Computed values

rev-vdW-DF2 run on CH₃OH* → CH₃O* + H* on Ru(0001) precovered with 5.9 Cl/nm², 1.02 nm² surface supercell (remark: this method missed its lab check on clean surfaces' barriers; any barrier to entering the layer is left out) finished: transition-state energy referenced to the vapour-phase reactant = 0.07 eV
r2SCAN+rVV10//rev-vdW-DF2 run on dissociation of adsorbed N₂H₄ into 2 adsorbed NH₂ on Rh(211) with 2.8 preadsorbed CH₂CHCH₂ per nm², 1.07 nm² surface supercell (remark: the same calculation in rev-vdW-DF2 missed its lab check on clean surfaces' barriers; any barrier to entering the layer is left out; the slab's lower magnetic state isn't used) finished: transition-state energy referenced to the vapour-phase reactant = -0.92 eV
RPBE//rev-vdW-DF2 run on splitting of Co(CH₂CHCH₂)(CO)₃* into Co(CH₂CHCH₂)(CO)₂* and CO* on the silicon-terminated (111) face of CoSi₂ already carrying 6.1 adsorbed cobalt atoms per square nanometer, 1.49 nm² surface supercell (remark: the barrier may be far too high, as the path may not begin at the reactant's lowest pose) finished: transition-state energy referenced to the vapour-phase reactant = -0.43 eV
RPBE//rev-vdW-DF2 run on reaction H2* → 2 H* on Si-terminated Mo3Si(110) precovered with 17.7 H per nm², 1.35 nm² surface supercell (remark: the layer rearranges into a higher form than its reference, and a lower one may exist; the search may have missed a lower arrangement of the layer) finished: transition-state energy referenced to the vapour-phase reactant = 0.56 eV, E_TS(covered) − E_TS(clean), both relative to the gas phase = 0.47 eV
optB88-vdW//rev-vdW-DF2 run on reaction MoO2(acac)2* → MoO2(CH3C(O)CC(CH3)O)(acac)* + H* on Mo(110) precovered with 24.0 B per nm², 1.75 nm² cell, acac: acetylacetonate (remark: the same calculation in rev-vdW-DF2 missed its lab check on clean surfaces' barriers; the barrier may be too high, as the path starts above the reactants' lowest state; the search may have missed a lower arrangement of the layer) finished: transition-state energy referenced to the vapour-phase reactant = -1.25 eV
optB88-vdW//rev-vdW-DF2 run on reaction Al(C₂H₅)₃* → Al(C₂H₅)₂* + C₂H₅* on Al-terminated Al₃Ti(110) precovered with 2.9 N(CH₃)₂ per nm², 1.4 nm² surface supercell (remark: the same calculation in rev-vdW-DF2 missed its lab check on clean surfaces' barriers; any barrier to entering the layer is left out) finished: transition-state energy referenced to the vapour-phase reactant = -0.47 eV
optB88-vdW//rev-vdW-DF2 run on reaction AlH(CH3)2* → Al(CH3)2* + H* on Al-terminated γ-TiAl(110) precovered with 17.5 F per nm², 1.37 nm² surface supercell (remark: the same calculation in rev-vdW-DF2 missed its lab check on clean surfaces' barriers; the layer has a lower arrangement that the search missed; the barrier may be too high, as the path starts above the reactants' lowest state; the surface itself rearranges; the layer rearranges into a higher form than its reference, and a lower one may exist; the search may have missed a lower arrangement of the layer; may include a further rebuilding of the surface; any barrier to entering the layer is left out) finished: transition-state energy referenced to the vapour-phase reactant = -0.28 eV
rev-vdW-DF2 run on the reaction Ir(CH2CHCH2)(CO)3* → Ir(CH2CHCH2)(CO)2* + CO* on Ir(211) precovered with 7.7 O per nm², 1.82 nm² cell (remark: this method missed its lab check on clean surfaces' barriers) finished: transition-state energy referenced to the vapour-phase reactant = -2.24 eV
r2SCAN+rVV10//rev-vdW-DF2 run on the reaction AlH(CH3)2* → AlH(CH3)* + CH3* on Al/Ni-terminated NiAl(110) precovered with 2.4 dmap per nm², 1.64 nm² cell, dmap: 1-dimethylamino-2-propoxide (remark: the same calculation in rev-vdW-DF2 missed its lab check on clean surfaces' barriers; the layer has a lower arrangement that the search missed; any barrier to entering the layer is left out) finished: transition-state energy referenced to the vapour-phase reactant = -1.19 eV
rev-vdW-DF2 run on the reaction ScBr3* → ScBr2* + Br* on Al/Sc-terminated Al3Sc(111) precovered with 10.3 Sc per nm², 1.16 nm² cell (remark: this method missed its lab check on clean surfaces' barriers) finished: transition-state energy referenced to the vapour-phase reactant = -3.99 eV, E_TS(covered) − E_TS(clean), both relative to the gas phase = -1.57 eV
rev-vdW-DF2 run on SiF₂I₂* → SiFI₂* + F* on the Si/Ti-terminated C54-TiSi₂(131) surface (lattice parameters a < b < c) (remark: this method missed its lab check; it probably has a faster way to split; only an estimate, as no saddle converged; a reactant or product has no intact minimum) finished: transition-state energy referenced to the vapour-phase reactant = -1.37 eV
RPBE//rev-vdW-DF2 run on reaction Mo((CH3)3CN)2(N(CH3)2)2* → Mo(CH3C(CH2)(CH3)N)((CH3)3CN)(N(CH3)2)2* + H* on Si-terminated Mo5Si3(110) (remark: the barrier may be too low, as DFT didn't follow the whole path) finished: transition-state energy referenced to the vapour-phase reactant = 1.70 eV
optB88-vdW//rev-vdW-DF2 run on *Co(CO)₄ → *Co(CO)₃ + *CO on CoAl(110) (Al/Co-terminated, Co precoverage 17.6 nm⁻²), 0.91 nm² surface supercell (remark: the same calculation in rev-vdW-DF2 missed its lab check on clean surfaces' barriers) finished: transition-state energy referenced to the vapour-phase reactant = -3.80 eV
rev-vdW-DF2 run on reaction Cu(P(CH3)3)(acac)* → Cu(CH3C(O)CHC(CH2)O)(P(CH3)3)* + H* on Al-terminated θ-CuAl2(001) precovered with 5.5 CH3 per nm², 1.83 nm² cell, acac: acetylacetonate (remark: this method missed its lab check on clean surfaces' barriers; the surface itself rearranges; the layer rearranges into a higher form than its reference, and a lower one may exist) finished: transition-state energy referenced to the vapour-phase reactant = -1.38 eV, E_TS(covered) − E_TS(clean), both relative to the gas phase = 0.60 eV
RPBE//rev-vdW-DF2 run on SiH₃Cl* → SiH₂Cl* + H* on the Si-terminated TaSi₂(101̄2) surface with 7.9 CH₃/nm² preadsorbed, 1.53 nm² surface supercell (remark: the layer has a lower arrangement that the search missed; the surface itself rearranges; any barrier to entering the layer is left out) finished: transition-state energy referenced to the vapour-phase reactant = 0.96 eV
rev-vdW-DF2 run on the reaction Ni(CH2CHCH2)(Cp)* → Ni(Cp)* + CH2CHCH2* on Ni-terminated δ-Ni2Si(100) (axes b < a < c) precovered with 7.6 H per nm², 1.05 nm² cell (remark: this method missed its lab check on clean surfaces' barriers; the layer rearranges into a higher form than its reference, and a lower one may exist; close to its periodic image, so may depend on the cell's size; a lower path may have been missed; only an estimate, as no saddle converged) finished: transition-state energy referenced to the vapour-phase reactant = -1.37 eV
rev-vdW-DF2 run on reaction HCl* → Cl* + H* on Ru/Si-terminated CsCl-type RuSi(110) precovered with 8.2 Cl per nm², 0.97 nm² surface supercell (remark: this method missed its lab check on clean surfaces' barriers; the layer has a lower arrangement that the search missed; the surface itself rearranges; the layer rearranges into a higher form than its reference, and a lower one may exist; the search may have missed a lower arrangement of the layer) finished: transition-state energy referenced to the vapour-phase reactant = 0.37 eV
rev-vdW-DF2 run on the reaction Al(CH3)2Cl* → Al(CH3)Cl* + CH3* on Al-terminated Al3Ta(110) precovered with 8.6 CH3O per nm², 1.4 nm² cell (remark: this method missed its lab check on clean surfaces' barriers; the layer has a lower arrangement that the search missed; the surface itself rearranges; the layer rearranges into a higher form than its reference, and a lower one may exist) finished: transition-state energy referenced to the vapour-phase reactant = 1.23 eV
RPBE//rev-vdW-DF2 run on the reaction Al(N(CH3)2)2(acac)* → Al(N(CH3)2)(acac)* + N(CH3)2* on Al/Ru-terminated RuAl(110), acac: acetylacetonate finished: transition-state energy referenced to the vapour-phase reactant = 1.03 eV
optB88-vdW//rev-vdW-DF2 run on the reaction Pt(CH3)3(Cp)* → Pt(CH2)(CH3)2(Cp)* + H* on Si-terminated PtSi(011) (axes b < a < c) precovered with 5.7 I per nm², 1.58 nm² cell (remark: the same calculation in rev-vdW-DF2 missed its lab check on clean surfaces' barriers) finished: transition-state energy referenced to the vapour-phase reactant = 1.85 eV
rev-vdW-DF2 run on SiH₃Cl* dissociation into SiH₃* and Cl* on the Si-terminated (112) surface of tetragonal WSi₂ with 6.4 preadsorbed Br atoms per nm², 1.24 nm² surface supercell (remark: this method missed its lab check on clean surfaces' barriers; the layer has a lower arrangement that the search missed; the surface itself rearranges; the layer rearranges into a higher form than its reference, and a lower one may exist) finished: transition-state energy referenced to the vapour-phase reactant = 1.37 eV
r2SCAN+rVV10//rev-vdW-DF2 run on the reaction AlCpI2* → AlI2* + (Cp)* on Al-terminated Ni2Al3(10-11) (remark: the same calculation in rev-vdW-DF2 missed its lab check) finished: transition-state energy referenced to the vapour-phase reactant = -2.34 eV
optB88-vdW//rev-vdW-DF2 run on dissociation of adsorbed AlH(CH₃)₂ into adsorbed AlH(CH₃) and CH₃ on the Al/Ir-terminated IrAl(110) surface bearing 9.8 F atoms per nm², 1.02 nm² surface supercell (remark: the same calculation in rev-vdW-DF2 missed its lab check on clean surfaces' barriers; the layer has a lower arrangement that the search missed; the saddle has no imaginary mode on a rigid slab; the surface itself rearranges; the layer rearranges into a higher form than its reference, and a lower one may exist; the search may have missed a lower arrangement of the layer; may include a further rebuilding of the surface) finished: transition-state energy referenced to the vapour-phase reactant = -3.72 eV
RPBE//rev-vdW-DF2 run on MoF₅* dissociation to MoF₄* + F* over F-precovered (14.5 nm⁻²), Si-terminated tetragonal MoSi₂(112), 1.24 nm² surface supercell (remark: the layer has a lower arrangement that the search missed; the surface itself rearranges; counts from the reactant's rearranged layer; the top may be too high, as its layer is in a higher form than the reactant's; may include a further rebuilding of the surface) finished: transition-state energy referenced to the vapour-phase reactant = 3.22 eV